Computed values

HSE06 on r2SCAN geometries predicts that an In atom (neighbours O at 2.01, 2.06, 2.13 and 2.13 Å; nearest metal In at 3.17 Å; 2.3 Å from the defect) at an O vacancy (charge +1; the missing O was bonded to 2 In and 1 Zn; nearest metals Zn at 1.9 Å, In at 2.3 Å, In at 2.5 Å, Ga at 3.1 Å and Ga at 3.8 Å) in low-density amorphous InGaZnO4 (5.24 g/cm³) (remark: a learned potential made the glass; this form is never the stable one in HSE06) has an integrated s spin density within the atom's PAW sphere of 0.015 electrons, an on-site p spin magnetisation within the PAW radius of 0.007 electrons and a d-orbital spin population in the atom's PAW sphere of 0.005 electrons. LAK on r2SCAN geometries predicts that a Zn atom (neighbours O at 1.92, 1.94 and 2.09 Å; H at 1.66 Å; nearest metal Ga at 2.80 Å; 1.66 Å from the defect) at an O vacancy holding one H (charge 0; as H on metal; the missing O was bonded to 2 Ga and 1 Zn; nearest metals Ga at 1.7 Å, Ga at 1.8 Å, Zn at 2.0 Å, Ga at 3.5 Å and Zn at 3.6 Å) in amorphous In-Ga-Zn oxide (In:Ga:Zn = 1:3:2) (remark: a learned potential made the glass; this form is never the stable one in HSE06) has an integrated s spin density within the atom's PAW sphere of 0.003 electrons, an on-site p spin magnetisation within the PAW radius of 0.008 electrons and a d-orbital spin population in the atom's PAW sphere of 0.016 electrons. LAK on r2SCAN geometries gives an O atom (neighbours Zn at 1.95 Å (which has 4 O), Zn at 2.00 Å (4 O), In at 2.14 Å (3 O), In at 2.25 Å (6 O); 3.32 Å from the defect) at an O vacancy (charge +1; the missing O was bonded to 1 In, 1 Ga and 2 Zn; nearest metals In at 1.8 Å, Zn at 2.2 Å, Zn at 2.6 Å, Ga at 3.0 Å and Ga at 3.6 Å) in amorphous In-Ga-Zn-O (In:Ga:Zn = 3:1:2) (remark: a learned potential made the glass; this form is never the stable one in HSE06) an integrated s spin density within the atom's PAW sphere of 0.005 electrons and an on-site p spin magnetisation within the PAW radius of 0.053 electrons. LAK on r2SCAN geometries gives a Ga atom (neighbours O at 1.80, 1.87 and 1.87 Å; nearest metal In at 3.04 Å; 1.69 Å from the defect) with the most spin in its sphere at an O vacancy (charge +1; the missing O was bonded to 1 In and 2 Ga; nearest metals Ga at 1.7 Å, In at 2.1 Å, Ga at 2.4 Å, Ga at 2.7 Å and Ga at 3.5 Å) in amorphous In-Ga oxide (In:Ga = 3:1) (remark: a learned potential made the glass; this form is never the stable one in HSE06) an integrated s spin density within the atom's PAW sphere of 0.066 electrons, an on-site p spin magnetisation within the PAW radius of 0.085 electrons and a d-orbital spin population in the atom's PAW sphere of 0.010 electrons. DFT-r2SCAN gives an In atom (neighbours O at 2.09, 2.13, 2.16, 2.20 and 2.21 Å; nearest metal Zn at 3.14 Å; 2.42 Å from the defect) at an O vacancy (charge +1; the missing O was bonded to 3 In and 2 Zn; nearest metals Zn at 1.8 Å, In at 2.2 Å, In at 2.4 Å, Zn at 2.5 Å and In at 2.7 Å) in amorphous InZnO_x (In/Zn = 1/2) (remark: a learned potential made the glass; it may ionize in a larger cell; this form is never the stable one in HSE06) an integrated s spin density within the atom's PAW sphere of 0.003 electrons, an on-site p spin magnetisation within the PAW radius of 0.000 electrons and a d-orbital spin population in the atom's PAW sphere of 0.002 electrons. DFT-r2SCAN gives an O atom (neighbours Ga at 1.82 Å (which has 4 O), Ga at 1.85 Å (3 O), Zn at 1.97 Å (4 O); 3.39 Å from the defect) at an O vacancy (charge +1; the missing O was bonded to 2 Ga and 1 Zn; nearest metals Ga at 1.9 Å, Zn at 2.6 Å, Ga at 2.9 Å, Zn at 3.1 Å and Zn at 3.2 Å) in amorphous In-Ga-Zn oxide (In:Ga:Zn = 1:1:2) (remark: a learned potential made the glass; this form is never the stable one in HSE06) an integrated s spin density within the atom's PAW sphere of 0.007 electrons and an on-site p spin magnetisation within the PAW radius of 0.056 electrons. DFT-r2SCAN predicts that an In atom (neighbours O at 2.13, 2.13, 2.14, 2.20, 2.23 and 2.27 Å; nearest metal Ga at 2.99 Å; 2.83 Å from the defect) at interstitial H (charge 0; as H on metal; nearest metals Ga at 2.2 Å, In at 2.8 Å, Ga at 2.8 Å, Ga at 3.0 Å and Ga at 3.1 Å) in amorphous InGaO_x (In/Ga = 1/5) (remark: a learned potential made the glass; the structure isn't a minimum in HSE06; this form is never the stable one in HSE06) has an integrated s spin density within the atom's PAW sphere of -0.002 electrons, an on-site p spin magnetisation within the PAW radius of -0.002 electrons and a d-orbital spin population in the atom's PAW sphere of 0.000 electrons. DFT-r2SCAN gives an In atom (neighbours O at 2.04, 2.16 and 2.16 Å; nearest metal Ga at 2.88 Å; 1.89 Å from the defect) with the most spin in its sphere at an O vacancy (charge +1; the missing O was bonded to 1 In, 1 Ga and 1 Zn; nearest metals In at 1.9 Å, Zn at 2.0 Å, Ga at 2.6 Å, Ga at 3.7 Å and Ga at 3.9 Å) in amorphous In-Ga-Zn-O (In:Ga:Zn = 1:2:1) (remark: a learned potential made the glass; this form is never the stable one in HSE06) an integrated s spin density within the atom's PAW sphere of 0.182 electrons, an on-site p spin magnetisation within the PAW radius of 0.112 electrons and a d-orbital spin population in the atom's PAW sphere of -0.007 electrons. HSE06 on r2SCAN geometries predicts that a Zn atom (neighbours O at 1.93, 1.98 and 2.02 Å; nearest metal Zn at 2.93 Å; 1.89 Å from the defect) with the most spin in its sphere at an O vacancy (charge +1; the missing O was bonded to 4 Zn; nearest metals Zn at 1.9 Å, Zn at 1.9 Å, Zn at 2.7 Å, Zn at 2.7 Å and Zn at 3.4 Å) in amorphous In-Ga-Zn-O (In:Ga:Zn = 1:1:4) (remark: a learned potential made the glass; it may ionize in a larger cell; this form is never the stable one in HSE06) has an integrated s spin density within the atom's PAW sphere of 0.087 electrons, an on-site p spin magnetisation within the PAW radius of 0.065 electrons and a d-orbital spin population in the atom's PAW sphere of -0.004 electrons. HSE06 on r2SCAN geometries gives an O atom (neighbours Ga at 1.79 Å (which has 4 O), Zn at 1.93 Å (3 O), Zn at 1.96 Å (4 O); 3.35 Å from the defect) at an O vacancy (charge +1; the missing O was bonded to 4 Zn; nearest metals Zn at 1.9 Å, Zn at 1.9 Å, Zn at 2.1 Å, Zn at 2.8 Å and Ga at 3.3 Å) in amorphous Ga-Zn oxide (Ga:Zn = 1:1) (remark: a learned potential made the glass; this form is never the stable one in HSE06) an integrated s spin density within the atom's PAW sphere of 0.005 electrons and an on-site p spin magnetisation within the PAW radius of 0.048 electrons. LAK on r2SCAN geometries predicts that an O atom (neighbours Zn at 2.07 Å (which has 4 O), In at 2.10 Å (5 O), Zn at 2.11 Å (5 O), In at 2.12 Å (4 O); 2.76 Å from the defect) at an O vacancy (charge +1; the missing O was bonded to 3 In and 1 Zn; nearest metals In at 2.3 Å, Zn at 2.5 Å, In at 2.5 Å, In at 2.6 Å and In at 3.0 Å) in amorphous In-Ga-Zn-O (In:Ga:Zn = 1:3:6) (remark: a learned potential made the glass; it may ionize in a larger cell; this form is never the stable one in HSE06) has an integrated s spin density within the atom's PAW sphere of 0.009 electrons and an on-site p spin magnetisation within the PAW radius of 0.067 electrons. LAK on r2SCAN geometries predicts that a Ga atom (neighbours O at 1.83, 1.86, 1.87 and 1.97 Å; nearest metal Zn at 2.99 Å; 4.58 Å from the defect) at an O vacancy (charge +1; the missing O was bonded to 1 Ga and 2 Zn; nearest metals Ga at 1.8 Å, Zn at 1.8 Å, Zn at 1.8 Å, Zn at 3.1 Å and Zn at 3.4 Å) in amorphous GaZnO_x (Ga/Zn = 1/5) (remark: a learned potential made the glass; this form is never the stable one in HSE06) has an integrated s spin density within the atom's PAW sphere of 0.005 electrons, an on-site p spin magnetisation within the PAW radius of 0.005 electrons and a d-orbital spin population in the atom's PAW sphere of 0.001 electrons. LAK on r2SCAN geometries gives a Ga atom (neighbours O at 1.87, 1.87 and 1.87 Å; H at 1.64 Å; nearest metal Ga at 3.09 Å; 1.64 Å from the defect) at an O vacancy holding one H (charge 0; as H on metal; the missing O was bonded to 3 Ga; nearest metals Ga at 1.8 Å, Ga at 2.2 Å, Ga at 2.2 Å, Ga at 3.0 Å and Ga at 3.2 Å) in amorphous-phase Ga2O3 (remark: a learned potential made the glass; this form is never the stable one in HSE06) an integrated s spin density within the atom's PAW sphere of 0.066 electrons, an on-site p spin magnetisation within the PAW radius of 0.054 electrons and a d-orbital spin population in the atom's PAW sphere of 0.003 electrons. HSE06 on r2SCAN geometries predicts that a Ga atom (neighbours O at 1.79, 1.84 and 1.90 Å; nearest metal Ga at 2.66 Å; 2.11 Å from the defect) with the most spin in its sphere at an O vacancy (charge +1; the missing O was bonded to 3 Ga; nearest metals Ga at 1.9 Å, Ga at 2.1 Å, Ga at 2.4 Å, Ga at 2.4 Å and Ga at 3.2 Å) in amorphous GaZnO_x (Ga/Zn = 5/1) (remark: a learned potential made the glass; this form is never the stable one in HSE06) has an integrated s spin density within the atom's PAW sphere of 0.059 electrons, an on-site p spin magnetisation within the PAW radius of 0.095 electrons and a d-orbital spin population in the atom's PAW sphere of 0.019 electrons. HSE06 on r2SCAN geometries predicts that an In atom (neighbours O at 2.10, 2.18, 2.20 and 2.21 Å; nearest metal In at 3.09 Å; 1.87 Å from the defect) with the most spin in its sphere at an O vacancy (charge +1; the missing O was bonded to 3 In; nearest metals In at 1.9 Å, In at 2.1 Å, In at 2.7 Å, Zn at 3.2 Å and In at 3.6 Å) in amorphous In-Ga-Zn oxide (In:Ga:Zn = 3:1:1) (remark: a learned potential made the glass; this form is never the stable one in HSE06) has an integrated s spin density within the atom's PAW sphere of 0.082 electrons, an on-site p spin magnetisation within the PAW radius of 0.074 electrons and a d-orbital spin population in the atom's PAW sphere of 0.008 electrons. LAK on r2SCAN geometries gives an O atom (neighbours Ga at 1.96 Å (which has 4 O), Zn at 2.00 Å (4 O), In at 2.23 Å (6 O); H at 1.94 Å; 1.94 Å from the defect) with the most spin in its sphere at interstitial H (charge 0; as H on metal; nearest metals Ga at 1.8 Å, Zn at 2.6 Å, Zn at 2.7 Å, Ga at 2.7 Å and In at 3.1 Å) in amorphous In-Ga-Zn-O (In:Ga:Zn = 5:1:6) (remark: a learned potential made the glass; this form is never the stable one in HSE06) an integrated s spin density within the atom's PAW sphere of 0.012 electrons and an on-site p spin magnetisation within the PAW radius of 0.313 electrons. LAK on r2SCAN geometries predicts that an In atom (neighbours O at 2.05, 2.07, 2.23 and 2.52 Å; nearest metal Ga at 2.96 Å; 2.4 Å from the defect) with the most spin in its sphere at an O vacancy holding one H (charge 0; as H on metal; the missing O was bonded to 2 In, 1 Ga and 1 Zn; nearest metals Ga at 1.9 Å, In at 2.4 Å, Zn at 2.5 Å, In at 2.6 Å and In at 3.6 Å) in amorphous In-Ga-Zn-O (In:Ga:Zn = 3:2:1) (remark: a learned potential made the glass; it may ionize in a larger cell; this form is never the stable one in HSE06) has an integrated s spin density within the atom's PAW sphere of 0.173 electrons, an on-site p spin magnetisation within the PAW radius of 0.108 electrons and a d-orbital spin population in the atom's PAW sphere of -0.003 electrons. DFT-r2SCAN predicts that an O atom (neighbours Ga at 1.91 Å (which has 4 O), Ga at 2.16 Å (5 O), In at 2.21 Å (5 O), In at 2.23 Å (6 O); 3.27 Å from the defect) at an O vacancy (charge +1; the missing O was bonded to 1 In, 2 Ga and 1 Zn; nearest metals In at 2.1 Å, Ga at 2.4 Å, Zn at 2.6 Å, Ga at 2.8 Å and Zn at 3.2 Å) in amorphous In-Ga-Zn oxide (In:Ga:Zn = 1:4:1) (remark: a learned potential made the glass; this form is never the stable one in HSE06) has an integrated s spin density within the atom's PAW sphere of 0.010 electrons and an on-site p spin magnetisation within the PAW radius of 0.097 electrons.